DFT results

r2SCAN meta-GGA gives SrCu₂Au₃ intermetallic (space group P6/mmm) (element: Cu) an average Cu 2p3/2 screening shift of 0.21 eV.